First-principles data

Crystal & Symmetry & System & Theory & Surface energy per unit area [J/m2] \\
\hline
Zn2SeTe & R3m & (11-20) surface, 6.2 Å film & DFT-PBEsol & 0.4 \\